Simulation summary

At the PET-MAD-S 1.6 (machine-learned potential) level, Au4AgSn (C2/m, No. 12) shows a volume of 18.6 Å³/atom.
According to HSE03, Ag8In3Sn (R3m, No. 160) has a computed band gap of 0.00 eV.
At the rev-vdW-DF2 level, SnPbSeTe (P4/nmm, No. 129) (-1.5% biaxial strain in the (001) plane) shows a volume of 29.9 Å³/atom.
At the r2SCAN+D3(BJ)-ATM level, C10H8I2N2Pt (C2/c, No. 15) (at 2 GPa) shows a hole mass (harmonic mean over directions) of 2.248 m_e.
According to PBEsol, Ru5Co2Ni5 (C2/m) has a mean distance from the Ru site to its 12 nearest neighbours of 2.546 Å.
According to HSE06, Sc6S2OSe6 (Imm2) has an energy of formation of -1.86 eV/atom.
According to HSE06, RuIn3 (P42/mnm) (+0.75% biaxial strain in the (110) plane) has a computed smallest direct gap of 1.056 eV, an energy relative to the unstrained cell of 1.100 meV/atom and a mean in-plane stress, positive in tension of 1.355 GPa.
According to PBEsol+DMFT, YTi2N3 (I4/mmm, No. 139) (-1% biaxial strain in the (001) plane) has a largest lasting moment of a d shell in the paramagnet of 0.107 μB, a largest instantaneous moment of a d shell of 1.419 μB and a mass enhancement of the quasiparticles of 1.208.
According to r2SCAN, Fe3CoPtNi7 (Pmmm, No. 47) has a volume of 11.4 Å³/atom.
At the HSE06 level, BaCeAuTe3 (Cmcm) shows a largest spin moment on one atom of 0.987 μB.
At the r2SCAN+D3(BJ) level, C12H12N2Te2 (P-1, No. 2) (at 6 GPa) (remark: without LO-TO splitting) shows a top optical phonon of 3272 cm-1.
According to r2SCAN, TaNbCo4 (P-3m1) has a volume of 13.0 Å³/atom.
According to optB86b-vdW+U, Gd2Pt5Si2 (P4/mmm, No. 123) has a density of states within about 0.2 eV of the Fermi level of 0.389 states/eV per atom, a spin polarisation near the Fermi level of -2.61 % and a largest spin moment on one atom of 6.895 μB.
At the HSE06 level, Pb2GeMgTe4 (Cmmm, No. 65) shows a computed smallest direct gap of 1.057 eV.
According to PBEsol, GdLu5N6 (C2/m, No. 12) has a computed band gap of 0.00 eV.
According to BLYP, SrRh4P3 (P4/mmm, No. 123) has an energy of formation of -0.82 eV/atom.
According to PBEsol, VMnCoNi (Pmmm, No. 47) (remark: doubtful) has a density of states within about 0.2 eV of the Fermi level of 0.931 states/eV per atom, a mean Fermi velocity of 2.834 10⁵ m/s, a spin polarisation near the Fermi level of 6.00 %, a largest spin moment on one atom of 1.724 μB, a magnetocrystalline anisotropy (positive for an easy axis) of -0.018 meV/atom and a magnetocrystalline anisotropy per volume (positive for an easy axis) of -0.268 MJ/m³.
At the LDA (VWN) level, ψ-Au3In2 shows a density of states within about 0.2 eV of the Fermi level of 0.282 states/eV per atom.
At the PET-OMat-S (machine-learned potential) level, TlSe-type InGaSe2 (I4/mcm) (+2.4% biaxial strain in the (001) plane) shows a volume of 27.9 Å³/atom.
At the PBEsol level, Ba2BiSbO2Te3 (Cm) shows an energy of formation of -1.42 eV/atom.
According to PBEsol, Cd2ZnSSe2 (Cmc21, No. 36) (-1.2% uniaxial strain along [100]) has a mean electron mass of 0.09 m_e.
According to TASK, CaSiSeO6 (P312, No. 149) has a computed band gap of 4.39 eV.
At the LDA level, TeAsBr (C2/m, No. 12) (remark: doubtful: it includes the strain energy of another functional's geometry) shows an energy of formation of -0.34 eV/atom.
According to r2SCAN, Sc3Pd4Zn2 (C2/m, No. 12) has an elastic Debye temperature of 285.4 K.
At the HSE06 level, CaV2O6 (C2/m) (+1.2% biaxial strain in the (001) plane) shows a computed smallest direct gap of 4.600 eV, an energy relative to the unstrained cell of 1.006 meV/atom and a mean in-plane stress, positive in tension of 0.976 GPa.
At the GLLB-SC level, hafnium trisulphide (HfS3) (P21/m, No. 11) (+3% uniaxial strain along [100]) shows a computed band gap of 1.98 eV. Experimentally, unstrained HfS3 (ZrSe3 type, P21/m) has an optical gap of 1.95 eV (diffuse reflectance spectroscopy).
At the PET-OMAD-S+D3(BJ) (machine-learned potential) level, Hf3SnS5Se3 (P3m1, No. 156) shows a volume of 21.5 Å³/atom.
At the PET-OMat-S (machine-learned potential) level, Co4Ag3 (R-3m, No. 166) (+1.5% uniaxial strain along [11-20], other dimensions held) shows an energy relative to the unstrained cell of 1.994 meV/atom and a uniaxial stress, positive in tension of 2.974 GPa.
According to LDA, InGaAl4Bi4P2 (Cm, No. 8) has an energy of formation of -0.05 eV/atom.
According to HSE06, RbUO3Cl (P21/m) has a computed band gap of 3.81 eV.
At the mBJ level, Sr2ScTaO6 (P4/mmm, No. 123) (on the lattice of Ba2ScTaO6) shows a mean electron mass of 0.59 m_e.
At the PET-OMat-S (machine-learned potential) level, Mg4La4CdHg3In4 (P-43m, No. 215) shows an energy of formation of -0.45 eV/atom.